InGaAs2, recoiling Ga atom, CuAu-ordered zinc blende structure, bonded to 4 As, 144-atom cell at 0 K, kicked along [0.79 -1 -0.08], 30° from pointing at a bonded neighbour, on a line that passes 0.6 Å from the Ga atom 4.1 Å ahead, one trajectory after a recoil of 13.1 eV
functional: DFT (r2SCAN)
remark: not checked against measurements
potential energy over the perfect crystal's (at the trajectory's highest frame): 10.44 eV